Simulation summary

formula	space group	theory	result
ZrCuGaAl	Pmmm	DFT (PBEsol)	bulk modulus K 123 GPa
In1 S4 Sb1	I-4	PET-OMat-S (machine-learned potential)	cell volume per atom 31.0 Å³ per atom